DFT results

compound  space group  theory  result
tetragonal Zn2InGa2  I4/mmm  DFT (r2SCAN)  single-crystal elastic constant C11 102 GPa; single-crystal elastic constant C12 45.2 GPa; single-crystal elastic constant C13 32.2 GPa; single-crystal elastic constant C33 126 GPa; single-crystal elastic constant C44 30.1 GPa; single-crystal elastic constant C66 14.7 GPa
4Hc-tantalum diselenide  -  r2SCAN+rVV10  single-crystal elastic constant C11 166 GPa; single-crystal elastic constant C12 51.5 GPa; single-crystal elastic constant C13 9.4 GPa; single-crystal elastic constant C33 45.0 GPa; single-crystal elastic constant C44 11.3 GPa